We ran r2SCAN on α-Ga₄GeO₈ (space group C2/m, no. 12) and found that its mean high-frequency relative permittivity is 3.620 and its zero-frequency electronic refractive index (directional average) is 1.903.
We ran PBEsol on In3AlP3As (space group R3m) (remark: doubtful) and found that its mean high-frequency relative permittivity is 10.97, its mean phonon thermal conductivity κph at a temperature of 300 K is 21.80 W/(m·K), its lattice thermal conductivity perpendicular to the c axis at 300 K is 20.49 W/(m·K), its lattice thermal conductivity κL along c at 300 K is 24.41 W/(m·K), its Tr(κL)/3 at 300 K with zero isotopic mass variance is 21.87 W/(m·K) and its zero-frequency electronic refractive index (directional average) is 3.313.
We ran LDA on AsP₃ (space group R3, no. 146) (remark: doubtful) and found that its mean high-frequency relative permittivity is 17.03 and its zero-frequency electronic refractive index (directional average) is 4.126.
When AgInAt4 (space group I-4) (+0.8% biaxial strain in the (001) plane) is calculated with PBEsol (remark: doubtful), the mean high-frequency relative permittivity is 6.339 and the zero-frequency electronic refractive index (directional average) is 2.518.
We ran r2SCAN on CsSrTlI₆ (space group P312, no. 149) and found that its mean high-frequency relative permittivity is 3.540 and its zero-frequency electronic refractive index (directional average) is 1.881.
We ran GAM on SiSO (space group I2₁2₁2₁, no. 24) and found that its mean high-frequency relative permittivity is 3.346 and its zero-frequency electronic refractive index (directional average) is 1.829.
When Rb₂PbAs₂ (space group Ibam, no. 72) is calculated with PBEsol (remark: doubtful), the mean high-frequency relative permittivity is 8.335 and the zero-frequency electronic refractive index (directional average) is 2.887.
We ran PBEsol on MgCd₃S₃Se (space group Cm, no. 8) (remark: doubtful) and found that its mean high-frequency relative permittivity is 5.960 and its zero-frequency electronic refractive index (directional average) is 2.441.